Na$_{2}$HPO$_{3}$·5H$_{2}$O [Pmn2$_{1}$, no. 31] by r2SCAN+rVV10 shifted to the HSE06 gap → n$_{a}$(589 nm) 1.46, b-axis refractive index at 589 nm 1.48, refractive index n in the crystallographic c direction at λ = 589 nm 1.47; vs measured: refractive index 1.443 (at 589 nm, 298 K)
Ba3Mn2Ge4O14 [C2] by r2SCAN+U shifted to the HSE06 gap → refractive index n for 589 nm light polarised nearly normal to the b–c plane 1.83, b-axis refractive index at 589 nm 1.85, refractive index at 589 nm at 4° to the c axis 1.93
Cu3Mo4O12 [R-3] by r2SCAN+U shifted to the HSE06 gap → RI at 589 nm (polarization ⊥ c) 2.37, refractive index n in the crystallographic c direction at λ = 589 nm 2.10
PdRb$_{2}$H$_{4}$ [P4$_{2}$/mnm, no. 136] by r2SCAN shifted to the HSE06 gap → RI at 589 nm (polarization ⊥ c) 1.74, refractive index n in the crystallographic c direction at λ = 589 nm 1.76